Task: estimate the HSE06 hybrid DFT result for an O vacancy with added S near the interface of amorphous Al2O3 on amorphous In3GaZn2O8 (0.4 Å into the amorphous In3GaZn2O8 from interface 1) (remark: one site in one model; a metastable level; the glass itself may hold the carrier; the passivant doesn't stay bonded at the defect; includes a wider rearrangement of the stack; an unsure charge correction; its depth differs with its charge; this method missed its lab check).
Answer: (+6/+5) charge transition level above the VBM of amorphous In₃GaZn₂O₈ 2.24 eV and (+5/+4) charge transition level above the VBM of amorphous In₃GaZn₂O₈ 1.65 eV